We ran PBEsol on orthorhombic NbO4Ru [Cmmm] (ε_biax = +2% in the (001) plane, all other strains zero) and found that its D(E) averaged from about 0.2 eV below to about 0.2 eV above E_F is 0.711 states/eV per atom, its spin polarization near E_F is -40.12 %, its max. atomic spin moment m_s is 0.435 μ_B, its strain energy E_s is 12.25 meV per atom and its half-trace of the in-plane stress tensor (compression negative) is 8.289 GPa. We ran PBE on monoclinic Ag2Cu3InSn2 [Pm] and found that its D(E) averaged from about 0.2 eV below to about 0.2 eV above E_F is 0.351 states/eV per atom. When cubic MnZn [Pm-3m] ((110) in-plane biaxial strain of +2%) is calculated with WC, the D(E) averaged from about 0.2 eV below to about 0.2 eV above E_F is 0.514 states/eV per atom, the Fermi velocity averaged over the Fermi surface is 3.012 10⁵ m/s, the spin polarization near E_F is -17.24 %, the max. atomic spin moment m_s is 2.974 μ_B, the strain energy E_s is 8.157 meV per atom and the half-trace of the in-plane stress tensor (compression negative) is 5.050 GPa. Experimentally, unstrained Mn0.50Zn0.50 (alloy, β1, CsCl type, Pm-3m) has an ordered moment of 3.4 μB (for Mn, canted, total Mn moment, neutron diffraction). We ran PBE on hexagonal Cl3In2Mn2N3 [P-6m2] and found that its D(E) averaged from about 0.2 eV below to about 0.2 eV above E_F is 0.172 states/eV per atom, its spin polarization near E_F is 67.38 % and its max. atomic spin moment m_s is 3.518 μ_B. We ran BLYP on Pt5SnPb [P4/mmm] and found that its D(E) averaged from about 0.2 eV below to about 0.2 eV above E_F is 0.287 states/eV per atom. When a sheet of MoReSe4 (+1% biaxial strain in its plane) is calculated with r2SCAN, the D(E) averaged from about 0.2 eV below to about 0.2 eV above E_F is 0.423 states/eV per atom. We ran PBE on Mn2PI [P-6m2] (remark: not the ground state) and found that its D(E) averaged from about 0.2 eV below to about 0.2 eV above E_F is 0.744 states/eV per atom, its Fermi velocity averaged over the Fermi surface is 2.823 10⁵ m/s, its spin polarization near E_F is -4.34 % and its max. atomic spin moment m_s is 3.604 μ_B. When 1T-PtSe2 is calculated with r2SCAN+rVV10 (remark: doubtful: it relaxed to a cell whose proportions differ from the given one's by over 8%), the D(E) averaged from about 0.2 eV below to about 0.2 eV above E_F is 0.101 states/eV per atom. We ran MS2 on Pb2NbSnS6 [P4/mmm] and found that its D(E) averaged from about 0.2 eV below to about 0.2 eV above E_F is 0.185 states/eV per atom. When famatinite-type AsCu3Se4 (under uniaxial strain of +3% in the [100] direction, other dimensions fixed) is calculated with PBE, the D(E) averaged from about 0.2 eV below to about 0.2 eV above E_F is 0.432 states/eV per atom, the strain energy E_s is 4.849 meV per atom and the uniaxial tensile stress (negative in compression) is 2.328 GPa. When α-Zr [P63/mmc] (+3% biaxial strain in the (10-10) plane) is calculated with LDA, the D(E) averaged from about 0.2 eV below to about 0.2 eV above E_F is 1.207 states/eV per atom and the Fermi velocity averaged over the Fermi surface is 3.083 10⁵ m/s. When rhombohedral MnW4 [R-3m] (pressurized to 4.5 GPa) is calculated with LDA, the D(E) averaged from about 0.2 eV below to about 0.2 eV above E_F is 1.113 states/eV per atom. When trigonal MoTaV [P3m1] is calculated with r2SCAN+rVV10, the D(E) averaged from about 0.2 eV below to about 0.2 eV above E_F is 0.978 states/eV per atom and the Fermi velocity averaged over the Fermi surface is 4.071 10⁵ m/s. When cubic CuMg3O4 [Pm-3m] ((001) in-plane biaxial strain of +0.5%) is calculated with r2SCAN, the D(E) averaged from about 0.2 eV below to about 0.2 eV above E_F is 0.171 states/eV per atom, the strain energy E_s is 0.376 meV per atom and the half-trace of the in-plane stress tensor (compression negative) is 1.618 GPa. When cubic Sn [Fm-3m] is calculated with r2SCAN, the D(E) averaged from about 0.2 eV below to about 0.2 eV above E_F is 0.497 states/eV per atom and the Fermi velocity averaged over the Fermi surface is 16.05 10⁵ m/s. We ran r2SCAN on cubic CaKNbO6W [F-43m] (pressurized to 2.5 GPa) and found that its D(E) averaged from about 0.2 eV below to about 0.2 eV above E_F is 0.231 states/eV per atom. We ran LDA on orthorhombic GaIn [Aem2] (under uniaxial strain of +2.4% in the [001] direction, other dimensions fixed) and found that its D(E) averaged from about 0.2 eV below to about 0.2 eV above E_F is 0.216 states/eV per atom, its strain energy E_s is 3.299 meV per atom and its uniaxial tensile stress (negative in compression) is 1.888 GPa. When rhombohedral C2N3Nb2Ti3 [R3m] ((0001) in-plane biaxial strain of +0.75%) is calculated with PBE, the D(E) averaged from about 0.2 eV below to about 0.2 eV above E_F is 0.409 states/eV per atom, the strain energy E_s is 1.632 meV per atom and the half-trace of the in-plane stress tensor (compression negative) is 3.717 GPa. We ran LDA on rhombohedral As2Ga3In2N3 [R3m] and found that its D(E) averaged from about 0.2 eV below to about 0.2 eV above E_F is 0.181 states/eV per atom. We ran BLYP on tetragonal AuLa2Zn [P4/mmm] and found that its D(E) averaged from about 0.2 eV below to about 0.2 eV above E_F is 0.966 states/eV per atom and its Fermi velocity averaged over the Fermi surface is 3.282 10⁵ m/s. When rhombohedral Hf3N5Nb2 [R-3m] is calculated with rev-vdW-DF2, the D(E) averaged from about 0.2 eV below to about 0.2 eV above E_F is 0.342 states/eV per atom. We ran PBEsol on Au2Ga2SbBi3 [Pm] (remark: doubtful) and found that its D(E) averaged from about 0.2 eV below to about 0.2 eV above E_F is 0.390 states/eV per atom. We ran LDA on trigonal GaGe2InTe5 [P3m1] ((0001) in-plane biaxial strain of -1%) (remark: doubtful: the k-mesh, or the interpolation on it, may be too coarse) and found that its D(E) averaged from about 0.2 eV below to about 0.2 eV above E_F is 0.374 states/eV per atom. We ran PBE on trigonal Bi3Ga2In [P3m1] and found that its D(E) averaged from about 0.2 eV below to about 0.2 eV above E_F is 0.127 states/eV per atom.